r2SCAN+rVV10 gives the reaction B-O + HBr → B-Br + H-O of one molecule with one B-O bond in borophosphosilicate glass with three B and two P to 14 Si (modelled as Si28B6P4O75) (at one 1.35 Å bond picked as typical, with the attacked B bonded to 3 O, and the leaving O to 1 B and 1 Si at an angle of 142° to the bond) (remark: this method missed its lab check on reaction energies; the glass is a bond-switching model) a ΔG$_{r}$ (T = 25 °C, p$_{i}$ = 1 bar for every gas) of 1.39 eV, a ΔG$_{r}$ (T = 400 °C, p$_{i}$ = 1 bar for every gas) of 1.98 eV and a ΔG$_{r}$ (T = 900 °C, p$_{i}$ = 1 bar for every gas) of 2.72 eV.
r2SCAN+rVV10 gives the reaction Si-O + NH3 → Si-NH2 + H-O of one molecule with one Si-O bond in non-crystalline ZrSiO$_{4}$ (for cleavage of one 1.68 Å bond chosen for its low final-state energy, with attack on Si bound to 4 O and the leaving O bridging 1 Si and 2 Zr at 101° and 129° to the cleaved bond) (remark: this method missed its lab check on reaction energies; a learned potential made the glass; other bonds change too; the search is unsure in glasses with a metal) a ΔG$_{r}$ (T = 25 °C, p$_{i}$ = 1 bar for every gas) of -0.48 eV, a ΔG$_{r}$ (T = 400 °C, p$_{i}$ = 1 bar for every gas) of 0.16 eV and a ΔG$_{r}$ (T = 900 °C, p$_{i}$ = 1 bar for every gas) of 0.98 eV.
r2SCAN+rVV10 gives the reaction Si-Si + H2 → Si-H + H-Si of one molecule with one Si-Si bond in glassy SiO_x at x = 1.75 (Si$_{40}$O$_{70}$ structural model) (at one 2.37 Å Si–Si bond chosen for both a low-energy transition state and a low-energy product, with the attacked Si bonded to 3 O and 1 Si and the leaving Si bonded to 3 O and 1 Si at 107°, 110° and 112° to the bond) (remark: this method missed its lab check on reaction energies; the glass is a bond-switching model) a ΔG$_{r}$ (T = 25 °C, p$_{i}$ = 1 bar for every gas) of 0.40 eV, a ΔG$_{r}$ (T = 400 °C, p$_{i}$ = 1 bar for every gas) of 0.92 eV and a ΔG$_{r}$ (T = 900 °C, p$_{i}$ = 1 bar for every gas) of 1.61 eV.
r2SCAN+rVV10 predicts that the reaction Si-O + HCl → Si-Cl + H-O of one molecule with one Si-O bond in borosilicate glass with an atomic ratio B:Si = 4:15 (modeled as Si$_{30}$B$_{8}$O$_{72}$) (attack on Si bonded to 4 O, cleaving one typical 1.62 Å bond to O that bridges 2 Si at 151°) (remark: this method missed its lab check on reaction energies; the glass is a bond-switching model) has a ΔG$_{r}$ (T = 25 °C, p$_{i}$ = 1 bar for every gas) of 1.73 eV, a ΔG$_{r}$ (T = 400 °C, p$_{i}$ = 1 bar for every gas) of 2.32 eV and a ΔG$_{r}$ (T = 900 °C, p$_{i}$ = 1 bar for every gas) of 3.06 eV.